First-principles data

With DFT (PBEsol), we obtain for Nb5Ni (P4/mmm) a theoretical band gap of 0.00 eV.
Calculations on NaYSe2 (P-3m1) (on the lattice of NaInSe2) with DD-PBE0 yield a theoretical band gap of 2.55 eV.
With HSE06 hybrid DFT, we obtain for Cd3Pt4In (I4/mmm) a theoretical band gap of 0.00 eV.
With mBJ, we obtain for ordered Ga0.5Al0.5N (P4/mmm) (at 6 GPa) a theoretical band gap of 2.87 eV.
Calculations on Ta3S2 (I4/mmm) (on the lattice of V3S2) with HSE06+D3(BJ) yield a theoretical band gap of 0.00 eV.
With r2SCAN meta-GGA, we obtain for strontium hafnium selenide (P-1) (on the lattice of BaHfSe3) a theoretical band gap of 0.81 eV.
Calculations on titanium orthosilicate (I-4) (+3% biaxial strain in the (001) plane, other dimensions held) with DFT (PBEsol) yield a theoretical band gap of 3.79 eV.
With HSE06 hybrid DFT, we obtain for NbCu5 (Cmmm) a theoretical band gap of 0.00 eV.
With r2SCAN meta-GGA, we obtain for HfSn2GeO8 (C2/m) a theoretical band gap of 2.70 eV.
With v2-sregTM, we obtain for strontium scandate (Fd-3m) a theoretical band gap of 3.71 eV.
With HSE06 hybrid DFT, we obtain for GaAl2N2P (P3m1) (-2.25% uniaxial strain along [11-20], other dimensions held) a theoretical band gap of 0.00 eV.
With DFT-LDA, we obtain for GaAl4N3As2 (R3m) a theoretical band gap of 0.00 eV.
Calculations on Na2AgInSe2 (P-6m2) (on the lattice of Na2AgAuSe2) with WC yield a theoretical band gap of 0.00 eV.
Calculations on cobalt(III) bromide (C2/m) with HSE06 hybrid DFT yield a theoretical band gap of 2.48 eV.
With DD-r2SCANH, we obtain for Pb6SiO8 (F-43m) (on the lattice of Sn6SiO8) a theoretical band gap of 3.35 eV.
With evGW@r2SCAN, we obtain for MgCu2GeTeSe3 (Cm) a theoretical band gap of 0.72 eV.
Calculations on GaCl2Br (C2/m) (at 1.5 GPa) with mTASK yield a theoretical band gap of 5.57 eV.
With M06-2X, we obtain for BeZn2S3 (Imm2) a theoretical band gap of 6.41 eV.
With r2SCAN meta-GGA, we obtain for Sr2AuO2Br (R-3m) a theoretical band gap of 2.92 eV.
With M06-SX, we obtain for Be2SnSiP4 (I-4) (+3% biaxial strain in the (001) plane) a theoretical band gap of 1.84 eV.
Calculations on Fr2PIBr4 (I4mm) with PBE0 yield a theoretical band gap of 3.80 eV.
With DFT-LDA, we obtain for Pd5AgS (P4/mmm) a theoretical band gap of 0.00 eV.
Calculations on potassium niobium oxide (P4mm) with r2SCAN meta-GGA yield a theoretical band gap of 2.00 eV.
Calculations on Y2LaInO (P4/mmm) with HSEsol yield a theoretical band gap of 0.00 eV.
With r2SCAN+SOC, we obtain for ZrCdAg2 (I-4m2) a theoretical band gap of 0.00 eV.
Calculations on SrHOI (P63mc) (at 3 GPa) with r2SCAN meta-GGA yield a theoretical band gap of 4.41 eV.
Calculations on ScInCl4Br2 (C2) with DD-RSH-CAM yield a theoretical band gap of 5.91 eV.
Calculations on PtAu5 (C2/m) (at 12 GPa) with HSE06 hybrid DFT yield a theoretical band gap of 0.00 eV.
With r2SCAN meta-GGA, we obtain for GeSi2 (I-4m2) (-1% biaxial strain in the (001) plane) a theoretical band gap of 0.64 eV.
Calculations on RbCrSe2 (R3m) with HISS yield a theoretical band gap of 1.91 eV.
With SCAN, we obtain for RbBeP (P-6m2) (on the lattice of RbBeAs) a theoretical band gap of 1.42 eV.
Calculations on RbTlSb2S4 (C2) with r2SCANh+SOC yield a theoretical band gap of 1.99 eV.